LDA on r2SCAN+rVV10 geometries predicts that the 6-cation-layer free-standing (100) slab of C2/m θ-Al$_2$O$_3$ (indexed on a 11.8 × 2.9 × 5.6 Å cell, 2×1 cell, with 1 × (3 O replaced by 2 N) on each face per 33 Å² cell) (remark: not checked against measurements) has a surface energy γ (mean of both faces, relative to the crystal and free NH3 and H2O at 0 K) of 4.6 J/m2, a relative energy with respect to bulk α (corundum-type, R$\bar{3}$c) and isolated NH$_3$ and H$_2$O molecules at 0 K of 907.8 meV per cation, a parent-phase energy relative to α-corundum (R$\bar{3}$c) of 127.8 meV per cation, a formation energy from the clean slab per 2 N substituted for 3 O (NH$_3$ consumed, H$_2$O released, negative if exothermic) of 7.503 eV and a magnitude of the vacuum-level offset between the two faces of 0.00 eV.